PET-OMat-S (machine-learned potential) run on TlGaSeTe (P4/mbm), (100) surface, 12.7 Å film finished: surface energy = 0.1 J/m^2
PET-MAD-S 1.6 (machine-learned potential) run on SrCd2Sb2(11-20) surface (P-3m1), film thickness 7.1 Å finished: surface energy = 0.6 J/m^2
SevenNet-0 (machine-learned potential) run on NbWSi4(010) surface (Cmmm), film thickness 12.1 Å finished: surface energy = 1.2 J/m^2
DFT-PBEsol run on ordered Ta0.5Nb0.5Al3(010) surface (C2/m), film thickness 7.7 Å finished: surface energy = 2.2 J/m^2
DFT (LDA) run on ordered Sb2Se1.5Te1.5(010) surface (C2/m), film thickness 4.1 Å (remark: doubtful: it includes the strain energy of another functional's geometry) finished: surface energy = 0.4 J/m^2
DFT-PBEsol run on Pb5SSe2Te2 (R3m), (010) surface, 8.8 Å film finished: surface energy = 0.3 J/m^2
DFT-PBEsol run on AgIn (P-6m2), (11-20) surface, 4.8 Å film finished: surface energy = 0.7 J/m^2
DFT-PBEsol run on Fe5CoNi2 (Cmm2), (010) surface, 5.8 Å film finished: surface energy = 2.7 J/m^2
PET-OMat-S (machine-learned potential) run on C54 TiSi2(001) surface, film thickness 8.5 Å finished: surface energy = 1.7 J/m^2
DFT-PBEsol run on Cs2Se3(100) surface (Cmc2_1), film thickness 16.2 Å (remark: doubtful: it includes the strain energy of another functional's geometry) finished: surface energy = 0.2 J/m^2
LAK run on Ag3AuS2(0001) surface (R32), film thickness 5.5 Å (remark: doubtful: it includes the strain energy of another functional's geometry) finished: surface energy = 0.6 J/m^2
DFT (LDA) run on PtAl(110) surface (P4/mmm), film thickness 4.5 Å (remark: doubtful: it includes the strain energy of another functional's geometry) finished: surface energy = 1.5 J/m^2
PBEsol+D3(BJ) run on LiBeAs(001) surface (P4/nmm), film thickness 12.1 Å finished: surface energy = 0.7 J/m^2
DFT-PBE run on Cd2SeTe (P3m1), (11-20) surface, 6.8 Å film finished: surface energy = 0.2 J/m^2
PET-OMat-S (machine-learned potential) run on RuCuAl4(11-20) surface (R-3m), film thickness 8.1 Å finished: surface energy = 1.3 J/m^2
DFT-PBEsol run on PtNiGeSi (P21/m), (010) surface, 5.4 Å film (remark: doubtful: it includes the strain energy of another functional's geometry) finished: surface energy = 1.6 J/m^2
rigid-ion Morse (force field) run on ordered Sn0.5Ge0.5O2(010) surface (Cmmm), film thickness 6.6 Å finished: surface energy = 1.8 J/m^2
DFT-PBE run on ordered Na1.5Li1.5Bi(11-20) surface (P-6m2), film thickness 13.0 Å finished: surface energy = 0.3 J/m^2
WC run on Sn2Sb2Se5(010) surface (Cm), film thickness 8.9 Å finished: surface energy = 0.3 J/m^2
DFT (LDA) run on Hf2Zr2C3N (R-3m), (11-20) surface, 8.2 Å film (remark: doubtful: it includes the strain energy of another functional's geometry) finished: surface energy = 3.8 J/m^2
DFT (LDA) run on AlB2-type ZrB2(11-20) surface, film thickness 4.7 Å finished: surface energy = 3.9 J/m^2
DFT-PBEsol run on VRuSi(110) surface (F-43m), film thickness 4.0 Å finished: surface energy = 2.2 J/m^2
PET-OMat-S (machine-learned potential) run on ordered GaAs0.2Sb0.8(010) surface (Cm), film thickness 6.4 Å finished: surface energy = 0.5 J/m^2
MACE-MPA-0 (machine-learned potential) run on CoNi2Al3(10-10) surface (P-3m1), film thickness 7.0 Å finished: surface energy = 1.9 J/m^2